Computed values

formula & symmetry & theory & result & observed \\
\hline
Nb$_2$RuCu & Cmmm & r²SCAN & ρ 9.483 g/cm3; average nearest-neighbour interatomic distance 2.752 Å; lattice constant a 5.554 Å; length of lattice vector b 7.374 Å; lattice constant c 2.996 Å; avg. NN distance at the Nb site (12 neighbors) 2.797 Å & - \\
LaAl2Sb & P4/mmm & r²SCAN & ρ 5.416 g/cm3; average nearest-neighbour interatomic distance 3.240 Å; lattice constant a 4.582 Å; lattice constant c 4.595 Å; avg. NN distance at the Al site (12 neighbors) 3.243 Å & - \\
CrB$_2$ & P6$_3$/mmc & r²SCAN & ρ 5.266 g/cm3; average nearest-neighbour interatomic distance 1.853 Å; lattice constant a 2.903 Å; lattice constant c 12.72 Å; avg. NN distance at the Cr site (10 neighbors) 2.188 Å & CrB2 (P6/mmm): density 5.2 g/cm³ (theoretical density) \\
Hf2PdPt5 & I4/mmm & r²SCAN & ρ 18.64 g/cm3; average nearest-neighbour interatomic distance 2.828 Å; lattice constant a 5.667 Å; lattice constant c 7.984 Å; average nearest-neighbor distance around Pd (CN = 12) 2.830 Å; average nearest-neighbor distance around Pt (CN = 12) 2.830 Å & - \\
Ag2Cu3Ge & R-3m & r²SCAN & ρ 9.404 g/cm3; average nearest-neighbour interatomic distance 2.568 Å; lattice constant a 5.006 Å; lattice constant c 11.69 Å; avg. NN distance at the Ag site (16 neighbors) 2.922 Å & - \\
Ti$_2$ZnGa$_5$ & Cmmm & GGA-PBEsol & ρ 6.977 g/cm3; average nearest-neighbour interatomic distance 2.645 Å; lattice constant a 5.328 Å; length of lattice vector b 8.563 Å; lattice constant c 5.319 Å; avg. NN distance at the Ti site (12 neighbors) 2.788 Å & - \\
Sn$_5$Pb$_3$O$_{12}$ & P1 & r²SCAN & ρ 7.902 g/cm3; average nearest-neighbour interatomic distance 2.116 Å; lattice constant a 5.519 Å; length of lattice vector b 7.487 Å; lattice constant c 7.858 Å; average nearest-neighbor distance around Pb (CN = 6) 2.361 Å & - \\
InGa$_2$AlP$_4$ & Amm2 & r²SCAN & ρ 3.898 g/cm3; average nearest-neighbour interatomic distance 2.383 Å; lattice constant a 3.932 Å; length of lattice vector b 7.866 Å; lattice constant c 11.16 Å; avg. NN distance at the P site (4 neighbors) 2.412 Å & - \\